Calculated properties

low-density amorphous structure of InGaZnO₄ at 5.24 grams per cubic centimetre, In atom (bonded to 6 O; to 5 O without the defect; 2.85 Å from the defect) at interstitial H (charge -1; as a hydroxyl; nearest metals Zn at 2.5 Å, Ga at 2.7 Å, In at 2.9 Å, Ga at 3.3 Å and Ga at 3.6 Å) by LAK on r2SCAN geometries (remark: such values missed their lab check, which had only other elements; a learned potential made the glass; metals trap two of the electrons, and in HSE06 such forms are almost never as stable as charge +1; includes a lasting rearrangement of the glass) => ¹¹⁵In quadrupolar coupling constant C_Q 184 MHz
amorphous In-Ga-Zn-O (In:Ga:Zn = 2:1:1), In atom (bonded to 6 O; 3.91 Å from the defect) at an O vacancy (charge 0; the missing O was bonded to 2 In and 2 Zn; nearest metals Zn at 1.6 Å, In at 1.9 Å, In at 2.2 Å, Zn at 2.4 Å and In at 3.5 Å) by DFT (r2SCAN) (remark: such values missed their lab check, which had only other elements; a learned potential made the glass; the sign means little, as η is near 1) => ¹¹⁵In quadrupolar coupling constant C_Q 227 MHz, η_Q 1
amorphous In-Ga-Zn oxide (In:Ga:Zn = 1:1:2), In atom (bonded to 5 O; 3.24 Å from the defect) at interstitial H (charge -1; as H on metal; nearest metals Ga at 1.6 Å, Zn at 2.1 Å, Zn at 3.0 Å, In at 3.2 Å and Zn at 3.3 Å) by HSE06 on r2SCAN geometries (remark: such values missed their lab check, which had only other elements; a learned potential made the glass; usually not the lowest form at this charge; includes a lasting rearrangement of the glass) => ¹¹⁵In quadrupolar coupling constant C_Q -224 MHz
amorphous In-Ga-Zn oxide (In:Ga:Zn = 4:2:3), In atom (bonded to 6 O; 2.70 Å from the defect) at interstitial H (charge +1; as a hydroxyl; nearest metals Zn at 2.2 Å, Zn at 2.6 Å, In at 2.6 Å, In at 2.7 Å and In at 2.8 Å) by HSE06 on r2SCAN geometries (remark: such values missed their lab check, which had only other elements; a learned potential made the glass) => ¹¹⁵In quadrupolar coupling constant C_Q -144 MHz
amorphous In-Ga-Zn oxide (In:Ga:Zn = 3:1:2), In atom (bonded to 5 O at 2.09 to 2.36 Å), defect-free, quenched sample 4 by LAK on r2SCAN geometries (remark: such values missed their lab check, which had only other elements; a learned potential made the glass) => ¹¹⁵In quadrupolar coupling constant C_Q -237 MHz
amorphous oxide of In and Zn in the atomic ratio 1:1, In atom (bonded to 5 O; to 6 O without the defect; 2.46 Å from the defect) at an O vacancy (charge +2; the missing O was bonded to 4 In; nearest metals In at 2.3 Å, In at 2.3 Å, In at 2.3 Å, In at 2.5 Å and In at 3.3 Å) by DFT (r2SCAN) (remark: such values missed their lab check, which had only other elements; a learned potential made the glass; the structure isn't a minimum in HSE06; includes a lasting rearrangement of the glass) => ¹¹⁵In quadrupolar coupling constant C_Q -215 MHz, η_Q 0.87
amorphous In-Ga-Zn-O (In:Ga:Zn = 10:1:1), In atom (bonded to 6 O; 2.66 Å from the defect) at interstitial H (charge -1; as a hydroxyl; nearest metals In at 2.6 Å, Ga at 2.7 Å, In at 2.7 Å, In at 2.7 Å and In at 2.8 Å) by DFT (r2SCAN) (remark: such values missed their lab check, which had only other elements; a learned potential made the glass; it may ionize in a larger cell; metals trap two of the electrons, and in HSE06 such forms are almost never as stable as charge +1) => ¹¹⁵In quadrupolar coupling constant C_Q 202 MHz, η_Q 0.79
amorphous oxide of In and Zn in the atomic ratio 2:1, In atom (bonded to 5 O; 3.54 Å from the defect) at interstitial H (charge -1; as a hydroxyl; nearest metals Zn at 2.6 Å, In at 2.7 Å, In at 2.8 Å, Zn at 2.9 Å and In at 3.1 Å) by LAK on r2SCAN geometries (remark: such values missed their lab check, which had only other elements; a learned potential made the glass; it may ionize in a larger cell; metals trap two of the electrons, and in HSE06 such forms are almost never as stable as charge +1) => ¹¹⁵In quadrupolar coupling constant C_Q -95 MHz
amorphous In-Ga-Zn-O (In:Ga:Zn = 5:1:6), In atom (neighbours O at 2.04, 2.06, 2.06 and 2.06 Å; nearest metal Zn at 3.08 Å; 2.31 Å from the defect) at an O vacancy (charge +2; the missing O was bonded to 2 In and 2 Zn; nearest metals In at 2.2 Å, Zn at 2.2 Å, Zn at 2.2 Å, In at 2.3 Å and Zn at 3.6 Å) by HSE06 on r2SCAN geometries (remark: such values missed their lab check, which had only other elements; a learned potential made the glass; includes a lasting rearrangement of the glass) => ¹¹⁵In quadrupolar coupling constant C_Q 260 MHz, η_Q 0.48
amorphous In2O3, In atom (with a share of the trapped electrons; neighbours O at 2.10, 2.11, 2.21 and 2.32 Å; nearest metal In at 2.96 Å; 1.51 Å from the defect) at an O vacancy (charge 0; the missing O was bonded to 3 In; nearest metals In at 1.5 Å, In at 2.0 Å, In at 2.3 Å, In at 3.4 Å and In at 3.6 Å) by LAK on r2SCAN geometries (remark: such values missed their lab check, which had only other elements; a learned potential made the glass; it may ionize in a larger cell) => ¹¹⁵In quadrupolar coupling constant C_Q 149 MHz, η_Q 0.38
amorphous oxide of In and Ga in the atomic ratio 3:1, In atom (bonded to 6 O at 2.14 to 2.24 Å), defect-free, quenched sample 4 by LAK on r2SCAN geometries (remark: such values missed their lab check, which had only other elements; a learned potential made the glass) => ¹¹⁵In quadrupolar coupling constant C_Q -100 MHz
amorphous In-Ga-Zn-O (In:Ga:Zn = 3:1:1), In atom (bonded to 6 O; 3.51 Å from the defect) at an O vacancy (charge 0; the missing O was bonded to 2 In and 1 Ga; nearest metals Ga at 1.6 Å, In at 1.9 Å, In at 2.6 Å, In at 3.5 Å and In at 3.7 Å) by LAK on r2SCAN geometries (remark: such values missed their lab check, which had only other elements; a learned potential made the glass; it may ionize in a larger cell) => ¹¹⁵In quadrupolar coupling constant C_Q 169 MHz
amorphous In-Ga-Zn-O (In:Ga:Zn = 5:1:3), In atom (neighbours O at 2.10, 2.12, 2.13, 2.13 and 2.17 Å; nearest metal Zn at 2.94 Å; 2.32 Å from the defect) at an O vacancy (charge +2; the missing O was bonded to 2 In, 1 Ga and 1 Zn; nearest metals In at 2.3 Å, In at 2.3 Å, Zn at 2.5 Å, Ga at 2.9 Å and In at 3.3 Å) by HSE06 on r2SCAN geometries (remark: such values missed their lab check, which had only other elements; a learned potential made the glass; the structure isn't a minimum in HSE06; includes a lasting rearrangement of the glass) => ¹¹⁵In quadrupolar coupling constant C_Q 275 MHz, η_Q 0.32
amorphous oxide of In and Ga in the atomic ratio 2:1, In atom (bonded to 6 O; 2.62 Å from the defect) at an O vacancy holding two H (charge +2; as one H on metal and a hydroxyl; the missing O was bonded to 4 In; nearest metals In at 2.1 Å, In at 2.2 Å, In at 2.3 Å, In at 2.6 Å and In at 3.6 Å) by HSE06 on r2SCAN geometries (remark: such values missed their lab check, which had only other elements; a learned potential made the glass) => ¹¹⁵In quadrupolar coupling constant C_Q 238 MHz
amorphous oxide of In and Ga in the atomic ratio 1:1, In atom (bonded to 6 O at 2.10 to 2.27 Å), defect-free, quenched sample 1 by DFT (r2SCAN) (remark: such values missed their lab check, which had only other elements; a learned potential made the glass) => ¹¹⁵In quadrupolar coupling constant C_Q 183 MHz, η_Q 0.46
amorphous In-Ga-Zn-O (In:Ga:Zn = 2:1:3), In atom (bonded to 5 O and 1 H; to 6 O without the defect; 1.88 Å from the defect) at an O vacancy holding two H (charge +2; as one H on metal and a hydroxyl; the missing O was bonded to 1 In and 3 Zn; nearest metals Zn at 1.7 Å, Zn at 2.2 Å, Zn at 2.2 Å, In at 2.5 Å and Zn at 3.0 Å) by LAK on r2SCAN geometries (remark: such values missed their lab check, which had only other elements; a learned potential made the glass) => ¹¹⁵In quadrupolar coupling constant C_Q -75 MHz